Computed values

According to r²SCAN, a complex of interstitial H and a B-on-N antisite defect (H_i–B_N) in h-BN (P6_3/mmc, No. 194) (-1 charge state, lattice parameters fixed at experimental values) (remark: such values missed their lab check) has an initial-state N 1s binding-energy shift from the perfect crystal (mean over 2 atoms 2.4 Å from the defect's centre) of -1.23 eV, an initial-state N 1s binding-energy shift from the perfect crystal (mean over 2 atoms 2.8 Å from the defect's centre, the lower in value of 2 sorts there) of -1.30 eV, an initial-state N 1s binding-energy shift from the perfect crystal (one atom 2.8 Å from the defect's centre, the higher in value of 2 sorts there) of -0.67 eV and an initial-state N 1s binding-energy shift from the perfect crystal (mean over 2 atoms 3.1 Å from the defect's centre) of -1.26 eV. At the r²SCAN level, interstitial H near the interface of pseudomorphic Al0.5Ga0.5N on GaN(0001) (5.3 Å into the GaN from interface 1, the Ga face, (0001), of GaN against Al0.5Ga0.5N, bonded to 1 N at charge +1, bonded to 3 Ga at charge -1, Fermi level at the VBM of GaN, against H2 molecules) (remark: one site in one model; not checked against measurements) shows a formation energy (charge -1) of 4.43 eV. According to harmonic transition-state theory on optB88-vdW//rev-vdW-DF2, dissociation of adsorbed cyclo[C(CH3)CH(O)CHCHCH] into cyclo[C(CH3)CH(O)CHCCH]* and H* on Ir(100) (remark: the same calculation in rev-vdW-DF2 missed its lab check on barriers) has a log10 of the forward rate constant in s⁻¹ (200 °C) of 4.8, a log10 of the forward rate constant in s⁻¹ (300 °C) of 6.3, a log10 of the forward rate constant in s⁻¹ (400 °C) of 7.4 and a log10 of the backward rate constant in s⁻¹ (300 °C, per site at unit coverages) of 7.9. According to r²SCAN, MgF2 (P42/mnm) (rutile-type structure, in shear on (010) along [001], other stresses relaxed) has a strain normal to the plane (at 38.5% shear strain) of 3.9 %, a strain normal to the plane (at 40.2% shear strain) of 4.3 % and a strain normal to the plane (at 42% shear strain) of 5.0 %. At the BEEF-vdW on rescaled rev-vdW-DF2 geometries level, the Nb_Ta defect 0.8 Å beneath the Si-terminated (10-12) surface of TaSi2 (remark: the same calculation in rev-vdW-DF2 missed its lab check on pure metals) shows a substitution energy (Nb taken from solid Nb, Ta returned to solid Ta) of -0.29 eV and a segregation energy (from the like site 4.2 Å deep, negative if this site is favored) of -0.07 eV. According to r²SCAN, an O atom (bonded to 3 In and 1 Zn; 2.75 Å from the defect) at interstitial H (charge -1; as H on metal; nearest metals Zn at 1.9 Å, Ga at 2.0 Å, In at 2.1 Å, In at 3.1 Å and In at 3.1 Å) in amorphous In-Ga-Zn-O (In:Ga:Zn = 10:1:1) (remark: such values missed their lab check; a learned potential made the glass; usually not the lowest form at this charge) has a quadrupole coupling C_Q of ¹⁷O of 3.83 MHz and a field-gradient asymmetry η of 0.25. At the LAK with a full core hole on r2SCAN geometries level, an O atom (neighbours Ga at 1.85 Å (which has 4 O), Ga at 1.98 Å (5 O), In at 2.13 Å (5 O); 3.13 Å from the defect) at an O vacancy (charge 0; the missing O was bonded to 4 In; nearest metals In at 1.9 Å, In at 2.1 Å, In at 2.2 Å, Ga at 3.3 Å and In at 3.6 Å) in amorphous In-Ga mixed oxide with a molar In-to-Ga ratio of 1:2 (remark: such values missed their lab check; a learned potential made the glass) shows a shift of the onset of the O K-edge absorption (relative to the same atom without the defect) of -0.33 eV and a shift of the centroid of the O K-edge absorption (relative to the same atom without the defect) of 0.14 eV. At the PBEsol on r2SCAN geometries level, Bi dissolved in tetragonal Ta4N5 (I4/m, No. 87) (rich limits from the elemental reference phases or the onset of spontaneous vacancy formation, neglecting secondary compound phases) (remark: not checked against measurements; this route is in doubt) shows an equilibrium activation energy of diffusion as an interstitial, from its most stable site (Ta-rich) of 6.00 eV and an equilibrium activation energy of diffusion as an interstitial, from its most stable site (N-rich) of 7.48 eV.